{"formula": "free-standing HfO₂ slab (parent phase: tetragonal P42/nmc, orientation: (110), cation layers: 6)", "case": "indexing cell: 3.6 × 3.6 × 5.2 Å, adsorbates: none, symmetry: constrained", "xc": "HSE06 on r2SCAN+rVV10 geometries", "remark": "this method missed its lab check; keeps its phase only while its symmetry is held; the k-mesh can miss a band edge", "IP (bulk VBM, average of both sides) [eV]": 9.04}
{"formula": "CCHCHC(ads) → 2 CHC(ads) on TiN(100) with N/Ti termination", "xc": "rev-vdW-DF2", "remark": "this method missed its lab check; a much lower path may exist", "ETS − EIS, with the adsorbed reactant as initial state [eV]": 2.06}
{"formula": "otherwise clean Si(001)-2×1, with one C atom just under the site", "case": "reaction SiH2* → SiH* + H* (decomposition of an adsorbed fragment; the group's H moves to a surface Si atom that is bonded to its site) bridging neighbouring atoms of two dimers in one row (Si and Si), 2.36 nm² cell", "xc": "r2SCAN+rVV10", "remark": "not checked against measurements; a state with two lone dangling bonds may have a lower, spin-polarized form", "reaction energy ΔE [eV]": -0.09}
{"formula": "C-precovered Mo(321) (5.4 C per nm²) with adsorbed CH₃", "case": "lateral cell area: 1.11 nm²", "xc": "rev-vdW-DF2", "remark": "the surface itself rearranges; the layer rearranges into a lower form than its reference", "shortest adsorbate-to-substrate C–Mo bond distance [Å]": 2.21, "longest C–H bond in the adsorbed species [Å]": 1.12}
{"formula": "N substituting for S in free-standing monolayer 2H-MoS₂", "xc": "r2SCAN+rVV10 with spin–orbit coupling", "remark": "such values missed their lab check", "charge-state transition level (+/0) referenced to the VBM [eV]": -0.13, "charge-state transition level (+/0) under the CBM [eV]": 1.86, "ε(+1/0) vs. vacuum [eV]": -6.26, "charge-state transition level (0/-) referenced to the VBM [eV]": 0.89, "charge-state transition level (0/-) under the CBM [eV]": 0.84, "ε(0/-1) vs. vacuum [eV]": -5.23}
{"formula": "amorphous In-Ga-Zn oxide (In:Ga:Zn = 1:1:2)", "case": "O atom (bonded to 1 Ga and 3 Zn; 2.73 Å from the defect) at an O vacancy holding one H (charge -1; as H on metal; the missing O was bonded to 1 In and 2 Zn; nearest metals Zn at 1.6 Å, Zn at 1.9 Å, In at 2.0 Å, Zn at 3.0 Å and Zn at 3.1 Å)", "xc": "r²SCAN", "remark": "such values missed their lab check; a learned potential made the glass; it may ionize in a larger cell; metals trap two of the electrons, and in HSE06 such forms are almost never as stable as charge +1", "¹⁷O quadrupole coupling constant (C_Q) [MHz]": 2.90, "electric field gradient asymmetry parameter": 0.52}
{"formula": "α-quartz silica", "sg": "P3₂21, No. 154", "case": "F_O–F_O pair, charge -1, spin 1/2, about C1 symmetry, nucleus: F with 1 Si at 1.65 Å, part of the defect, 1.65 Å from the atom with the most spin", "xc": "HSE06", "remark": "this charge is never the stable one; in a test radical the isotropic part was over 25% off the all-electron value", "principal fluorine-19 hyperfine coupling closest to zero [MHz]": -28.9, "middle-magnitude ¹⁹F HFC tensor principal component [MHz]": -39.1, "largest-magnitude principal value of the ¹⁹F hyperfine tensor [MHz]": 84.8, "core contribution to the ¹⁹F Fermi-contact hyperfine coupling [MHz]": -20.9}
{"formula": "GaN", "sg": "F-43m", "case": "slip by 1/2[1-10] on (111), in the shuffle set", "xc": "PBEsol on r2SCAN geometries", "remark": "not checked against measurements", "γ_usf with in-plane atomic positions held fixed and relaxation along the plane normal [mJ/m²]": 2346}
{"formula": "Ti–I pair (neutral atoms, isolated)", "case": "lowest-energy electronic solution found, classical scattering integral over the repulsive part of the pair potential, I impact on Ti at rest, energy as E_lab", "xc": "scalar-relativistic r2SCAN", "remark": "not checked against measurements", "cross-section for nuclear stopping at an energy of 365 eV [eV Å²]": 704, "cross-section for nuclear stopping at an energy of 1095 eV [eV Å²]": 1280, "cross-section for nuclear stopping at an energy of 3651 eV [eV Å²]": 2150, "cross-section for nuclear stopping at an energy of 10954 eV [eV Å²]": 3290}
{"formula": "germanium", "case": "Cᵢ, energetically preferred configuration in each charge state", "xc": "DD-r2SCAN", "remark": "the spin is unsure", "relaxation volume in charge state 0 [Å³]": 13.2, "biaxial strain coefficient of the defect formation energy ((001) plane, tensile positive), lowest value over all orientations, charge state 0 [meV/%]": -156, "upper bound over defect orientations of the formation energy change per unit tensile biaxial strain in the (001) plane, defect charge 0 [meV/%]": 76, "rate of change of the formation energy with uniaxial-stress tensile strain along [110], q = 0, lowest value over orientations [meV/%]": -81, "rate of change of the formation energy with uniaxial-stress tensile strain along [110], q = 0, highest value over orientations [meV/%]": 80}
{"formula": "the reaction CHCCHC* → CHCCH* + C* on Ir(111)", "xc": "RPBE//rev-vdW-DF2", "ETS − EIS, with the adsorbed reactant as initial state [eV]": 1.59}
{"formula": "Cu atom occupying an Ru site in amorphous Ru₇₂B₂₈", "case": "mean across local environments, one per site", "xc": "RPBE on r2SCAN geometries", "remark": "not checked against measurements; a learned potential made the glass; sites were chosen for an easy hop of the host's atom", "migration barrier into a neighboring Ru vacancy [eV]": 0.36}
{"formula": "gaseous BOF", "case": "name: fluorooxoboron", "xc": "ωB97M-V without VV10//ωB97X-D3(BJ)", "dipole moment μ [D]": 2.19}
{"formula": "Mg-doped monoclinic HfO₂ (P21/c) with Mg on 3.12% of cation sites and charge-compensating vacancies on 1.56% of O sites", "case": "Hf₃₁MgO₆₃ SQS supercell, one configuration, matched to the polar phase's (111) plane at +3% biaxial strain, own lowest-energy orientation", "xc": "LDA", "remark": "not checked against measurements", "tr(ε^S)/3 (static, relative)": 18.3, "clamped out-of-plane static dielectric constant, long axis tilted ~55° and 2-fold axis ~55° from the film normal, the normal lying within the obtuse angle": 18.8, "average high-frequency dielectric constant ε∞": 5.03, "smallest principal component of the clamped static dielectric tensor": 15.1, "middle principal static relative permittivity at fixed strain": 19.4, "maximum principal value of the clamped static dielectric tensor (constant strain)": 20.5}
{"formula": "an isolated pair of neutral I and Au atoms", "case": "lowest electronic state found, relative to the separate atoms", "xc": "scalar-relativistic Hartree-Fock", "remark": "not checked against measurements", "V(r = 0.4 Å) [eV]": 8917.4, "V(r = 0.45 Å) [eV]": 6237.1, "V(r = 0.5 Å) [eV]": 4522.6, "V(r = 0.6 Å) [eV]": 2545.6, "V(r = 0.7 Å) [eV]": 1480.7, "V(r = 0.8 Å) [eV]": 891.3}
{"formula": "amorphous oxide of In and Ga in the atomic ratio 1:2", "case": "O atom (bonded to 2 In and 1 Ga; 3.19 Å from the defect) at an O vacancy (charge +2; the missing O was bonded to 4 In; nearest metals In at 2.0 Å, In at 2.2 Å, In at 2.5 Å, Ga at 3.2 Å and In at 3.5 Å)", "xc": "LAK on r2SCAN geometries", "remark": "such values missed their lab check; a learned potential made the glass; includes a lasting rearrangement of the glass", "¹⁷O quadrupole coupling constant (C_Q) [MHz]": 4.26}